Computed values

ScZr4Os5 [P4/m], (121) surface; DFT (r2SCAN); surface energy: 2.7 J m⁻²
(10-14) rhombohedral gallium(III) fluoride surface; DFT (r2SCAN); surface energy: 0.9 J m⁻²
(021) SrFe2OS2 surface [Pmmn, #59]; DFT (r2SCAN); surface energy: 0.6 J m⁻²
BaZn2As2 [Pnma], (102) surface; r2SCAN+rVV10; surface energy: 0.8 J m⁻²
cobalt(IV) oxide (CoO2) [Pnma, #62], (110) facet; DFT (r2SCAN); surface energy: 0.9 J m⁻²
(0001) ZnSc8Ti9N18 surface [R-3m, #166]; DFT (r2SCAN); surface energy: 0.9 J m⁻²
InAlF4 [Pmc21], (100) surface; DFT (r2SCAN) (remark: may be polar); surface energy: 1.8 J m⁻²
(102) RuRhIrZnGa2Ge2 surface [Pnn2, #34]; DFT (r2SCAN); surface energy: 1.7 J m⁻²
(001) HgTa3O7F3 surface [Amm2, #38]; DFT (r2SCAN) (remark: perhaps lowered by a distortion); surface energy: 0.8 J m⁻²
(01-12) Dy9H11S8 surface [R-3m, #166]; r2SCAN+rVV10; surface energy: 1.2 J m⁻²
(10-17) Mn2Ni8Ga3Al2Si surface [R3m, #160]; DFT (r2SCAN); surface energy: 1.9 J m⁻²
(11-20) Ag3BiO3 surface [R3c, #161]; r2SCAN+rVV10; surface energy: 0.7 J m⁻²
(101) MgAuGa surface [P4/nmm, #129]; DFT (r2SCAN) (remark: perhaps lowered by a distortion); surface energy: 0.7 J m⁻²
(010) Nd2BiTe4 surface [Imma, #74]; r2SCAN+rVV10; surface energy: 0.5 J m⁻²
ErHgSn [P63/mmc], (10-13) surface; DFT (r2SCAN); surface energy: 0.9 J m⁻²
(011) Ra2Pb surface [Pnma, #62]; DFT (r2SCAN); surface energy: 0.4 J m⁻²
(102) chalcopyrite silver aluminium diselenide surface; DFT (r2SCAN); surface energy: 0.5 J m⁻²
BaAg4Cd [P6/mmm], (20-23) surface; DFT (PBEsol); surface energy: 0.7 J m⁻²
scandium nickel borocarbide (ScNi2B2C) [Cmcm, #63], (131) facet, non-spin-polarized; DFT (r2SCAN); surface energy: 1.4 J m⁻²
Cu2CdSiS4 [Pc], (010) surface; DFT (r2SCAN); surface energy: 0.4 J m⁻²
trifluorosulfonium tetrafluoroborate ((SF3)(BF4)) [P2_13, #198], (100) facet; r2SCAN+rVV10; surface energy: 0.1 J m⁻²
(100) TlTe3 surface [Im-3m, #229]; r2SCAN+rVV10; surface energy: 0.2 J m⁻²
(110) Li3GaGe2 surface [Cmcm, #63]; r2SCAN+rVV10 (remark: perhaps lowered by a distortion); surface energy: 0.6 J m⁻²
(11-1) Y4ZrRuRhN surface [C2, #5]; DFT (PBEsol); surface energy: 1.4 J m⁻²
Cu2SiTe3 [Cmc21], (010) surface; DFT (r2SCAN); surface energy: 0.3 J m⁻²
(01-18) NaSc3S4 surface [R-3m, #166]; DFT (PBEsol); surface energy: 0.5 J m⁻²
(010) NaPrFeAlO6 surface [P2_1/m, #11]; DFT (r2SCAN); surface energy: 1.9 J m⁻²
(111) Ca6ZrO8 surface [Fm-3m, #225]; DFT (r2SCAN); surface energy: 1.6 J m⁻²
(101) RuOsSi4 surface [Cmce, #64]; DFT (r2SCAN); surface energy: 1.7 J m⁻²
(0001) Rb3LuGe2O7 surface [P6_3/mmc, #194]; DFT (r2SCAN); surface energy: 0.9 J m⁻²
(111) Hf8C3N2 surface [C2/m, #12]; DFT (r2SCAN); surface energy: 2.3 J m⁻²
(210) BiCoTe surface [P2_13, #198], non-spin-polarized; r2SCAN+rVV10; surface energy: 0.9 J m⁻²